First-principles data

Q: What does DD-PBE0 on HSE06 geometries give for the O–vacancy complex (ON–VB) in c-boron nitride (charge 0, spin 1, about C3v symmetry, nucleus: N with 3 B at 1.51 to 1.52 Å, with the most spin, mean of 3 alike)?
A: The isotropic ¹⁴N hyperfine coupling a is 25.1 MHz, the axial ¹⁴N hyperfine coupling b (A∥ = a + 2b) is 14.3 MHz, the quadrupole coupling eQVzz/h of ¹⁴N is 1.63 MHz and the net spin on the atom (in its Voronoi cell) is 0.537 electrons.

Task: estimate the DD-PBE0 on HSE06 geometries result for the B–N complex (B<sub>Al</sub>–N<sub>i</sub>) in wurtzite aluminum nitride (space group P6<sub>3</sub>mc, #186) (charge +1, spin 1, about Cs symmetry, nucleus: N with 1 N at 1.27 Å and 2 Al at 1.89 Å, part of the defect, 1.27 Å from the atom with the most spin) (remark: the ground state is unsure).
Answer: isotropic ¹⁴N hyperfine coupling a 8.71 MHz, axial ¹⁴N hyperfine coupling b (A∥ = a + 2b) 11.7 MHz, quadrupole coupling eQVzz/h of ¹⁴N -1.89 MHz and net spin on the atom (in its Voronoi cell) 0.743 electrons

Q: What does HSE give for the Sc–Zn complex (ScGa–ZnGa) in wurtzite gallium nitride (space group P6<sub>3</sub>mc, #186) (charge 0, spin 1/2, about Cs symmetry, nucleus: N with 3 Ga at 1.95 Å and 1 Zn at 2.22 Å, with the most spin)?
A: The isotropic ¹⁴N hyperfine coupling a is 22.5 MHz, the axial ¹⁴N hyperfine coupling b (A∥ = a + 2b) is 27.6 MHz, the quadrupole coupling eQVzz/h of ¹⁴N is 3.86 MHz, the field-gradient asymmetry η is 0.01, the net spin on the atom (in its Voronoi cell) is 0.575 electrons and the net s spin on the atom (in its PAW sphere) is 0.015 electrons.

Q: What does DD-PBE0 on HSE06 geometries give for a substitutional Rh impurity at the Si site (RhSi) in β-silicon nitride (space group P6<sub>3</sub>/m, #176) (charge 0, spin 1/2, about Cs symmetry, nucleus: N with 2 Si at 1.69 to 1.71 Å and 1 Rh at 1.95 Å, 1.95 Å from the atom with the most spin, mean of 2 alike)?
A: The isotropic ¹⁴N hyperfine coupling a is 6.86 MHz, the axial ¹⁴N hyperfine coupling b (A∥ = a + 2b) is 5.52 MHz, the quadrupole coupling eQVzz/h of ¹⁴N is -2.79 MHz and the net spin on the atom (in its Voronoi cell) is 0.091 electrons.